Calculated properties

Cu₂Ga₃ [P3̄m1, No. 164], +2.25% uniaxial deformation along [0001] by r2SCAN meta-GGA => DOS within ~0.2 eV of EF 0.339 states/eV per atom, total energy per atom referenced to zero strain 3.148 meV atom⁻¹, uniaxial tensile stress (negative in compression) 2.469 GPa
Mg₂Cd₄S₃Se₃ [P3m1, No. 156], at a pressure of 1.5 GPa by r²SCAN-L => V/N 25.5 Å³ per atom